{"compound": "zirconium molybdenum telluride (ZrMoTe4)", "space_group": "Cm", "method": "r2SCAN", "DOS near E_F (about ±0.2 eV) [states/eV per atom]": 0.505}
{"compound": "aluminum tin sulfide (AlSnS2)", "space_group": "R-3m", "system": "(11-20) surface plane, 6.9-Å-thick slab", "method": "r2SCAN", "DOS near E_F (about ±0.2 eV) [states/eV per atom]": 0.191}
{"compound": "cobalt chromium phosphide (CoCrP2)", "space_group": "P2_1/m", "method": "HSE03", "DOS near E_F (about ±0.2 eV) [states/eV per atom]": 0.433}
{"compound": "Sr4S3", "space_group": "R-3m", "method": "LDA", "DOS near E_F (about ±0.2 eV) [states/eV per atom]": 0.307}
{"compound": "Ba2CuZn", "space_group": "R3m", "system": "(11-20) surface, 6.7 Å film", "method": "vdW-DF", "remark": "doubtful", "DOS near E_F (about ±0.2 eV) [states/eV per atom]": 0.824}
{"compound": "ScFe4P2", "space_group": "P42/mnm", "system": "(100) surface, 10.2 Å film", "method": "HSE06", "DOS near E_F (about ±0.2 eV) [states/eV per atom]": 0.282, "spin polarization near the Fermi level [%]": -15.13, "maximum site-projected spin moment [μ_B]": 3.079}
{"compound": "intermetallic Sc5Pd4Zn (110) surface", "space_group": "P4/mmm", "system": "6.9-Å-thick slab", "method": "r2SCAN", "DOS near E_F (about ±0.2 eV) [states/eV per atom]": 0.772}
{"compound": "intermetallic TaW2Mo4", "space_group": "I4mm", "method": "r2SCAN", "DOS near E_F (about ±0.2 eV) [states/eV per atom]": 0.358}